[r2SCAN+rVV10] BiAg₂Sr₂As (#59): volumetric mass density = 6.92 g/cm^3, signed distance to the hull of all other phases (positive above) = 16 meV per atom, atomisation energy per atom = 3.43 eV per atom, electronic density of states at the Fermi level N(EF) = 0.00 per eV per atom
[r2SCAN] LiMnPt (P4/mmm): volumetric mass density = 9.87 g/cm^3, signed distance to the hull of all other phases (positive above) = 96 meV per atom, atomisation energy per atom = 3.96 eV per atom, electronic density of states at the Fermi level N(EF) = 0.36 per eV per atom
[r2SCAN] HfCa₃O₅ (#2), spin-paired calculation: volumetric mass density = 4.90 g/cm^3, atomisation energy per atom = 6.35 eV per atom
[r2SCAN] Sn₂Au₇C (#131): volumetric mass density = 14.04 g/cm^3, signed distance to the hull of all other phases (positive above) = 300 meV per atom, atomisation energy per atom = 3.56 eV per atom, electronic density of states at the Fermi level N(EF) = 0.33 per eV per atom
[r2SCAN] AgTaBa (#11): volumetric mass density = 7.90 g/cm^3, signed distance to the hull of all other phases (positive above) = 89 meV per atom, atomisation energy per atom = 4.38 eV per atom, electronic density of states at the Fermi level N(EF) = 0.86 per eV per atom
[r2SCAN] Ga₄Fe₁₀V₅Si (#87): volumetric mass density = 7.80 g/cm^3, signed distance to the hull of all other phases (positive above) = 24 meV per atom, atomisation energy per atom = 4.50 eV per atom, electronic density of states at the Fermi level N(EF) = 0.39 per eV per atom
[r2SCAN] HfMn₃SrN₅ (#129): volumetric mass density = 5.81 g/cm^3, signed distance to the hull of all other phases (positive above) = 283 meV per atom, atomisation energy per atom = 4.90 eV per atom, electronic density of states at the Fermi level N(EF) = 0.09 per eV per atom
[r2SCAN] HfScGe₂N₅ (#62): volumetric mass density = 6.08 g/cm^3, atomisation energy per atom = 5.69 eV per atom
[r2SCAN+rVV10] ZrAs2Se5 (C2/m): volumetric mass density = 5.35 g/cm^3, signed distance to the hull of all other phases (positive above) = 25 meV per atom, atomisation energy per atom = 3.86 eV per atom
[r2SCAN] Ru₂MgO₅ (#12): volumetric mass density = 6.19 g/cm^3, signed distance to the hull of all other phases (positive above) = 48 meV per atom, atomisation energy per atom = 5.15 eV per atom, electronic density of states at the Fermi level N(EF) = 0.31 per eV per atom
[r2SCAN+U+rVV10] AlNi₂BiO₆ (#29): volumetric mass density = 7.33 g/cm^3
[r2SCAN] BaGe₂NbN₅ (#14): volumetric mass density = 5.30 g/cm^3, signed distance to the hull of all other phases (positive above) = 8 meV per atom, atomisation energy per atom = 5.17 eV per atom
[r2SCAN] Fe₉P (#194): volumetric mass density = 7.59 g/cm^3, signed distance to the hull of all other phases (positive above) = 43 meV per atom, atomisation energy per atom = 4.60 eV per atom, electronic density of states at the Fermi level N(EF) = 0.53 per eV per atom
[r2SCAN] Co₃Mg₃Sc₂ (#166): volumetric mass density = 4.18 g/cm^3, signed distance to the hull of all other phases (positive above) = 176 meV per atom, atomisation energy per atom = 3.42 eV per atom, electronic density of states at the Fermi level N(EF) = 0.40 per eV per atom
[r2SCAN] Al₅Sr₃P (#44): volumetric mass density = 3.14 g/cm^3, signed distance to the hull of all other phases (positive above) = 121 meV per atom, atomisation energy per atom = 3.39 eV per atom, electronic density of states at the Fermi level N(EF) = 0.22 per eV per atom
[r2SCAN] PtSi₃ (#166): volumetric mass density = 6.46 g/cm^3, signed distance to the hull of all other phases (positive above) = 42 meV per atom, atomisation energy per atom = 5.22 eV per atom, electronic density of states at the Fermi level N(EF) = 0.17 per eV per atom
[r2SCAN+rVV10] Cr₂CuS₃Br (#166): volumetric mass density = 4.50 g/cm^3, signed distance to the hull of all other phases (positive above) = 22 meV per atom, atomisation energy per atom = 4.08 eV per atom
[revTPSS] YMg2Pt (Cmcm): volumetric mass density = 6.40 g/cm^3, electronic density of states at the Fermi level N(EF) = 0.57 per eV per atom
[r2SCAN] RuV₂Ge₆ (#21): volumetric mass density = 8.17 g/cm^3, signed distance to the hull of all other phases (positive above) = 162 meV per atom, atomisation energy per atom = 4.40 eV per atom, electronic density of states at the Fermi level N(EF) = 0.06 per eV per atom
[r2SCAN+U] Cr5VO10 (P1): volumetric mass density = 4.91 g/cm^3, signed distance to the hull of all other phases (positive above) = 51 meV per atom, electronic density of states at the Fermi level N(EF) = 0.19 per eV per atom
[vdW-DF-cx] Ge₆AsTe₆Br₃ (#160): volumetric mass density = 5.03 g/cm^3, signed distance to the hull of all other phases (positive above) = 183 meV per atom
[r2SCAN] Ti₂AlN₃ (#139): volumetric mass density = 4.99 g/cm^3, signed distance to the hull of all other phases (positive above) = 136 meV per atom, atomisation energy per atom = 6.26 eV per atom, electronic density of states at the Fermi level N(EF) = 0.27 per eV per atom
[r2SCAN] TaYN (#59), spin-paired calculation: volumetric mass density = 9.76 g/cm^3, atomisation energy per atom = 6.83 eV per atom, electronic density of states at the Fermi level N(EF) = 0.446 per eV per atom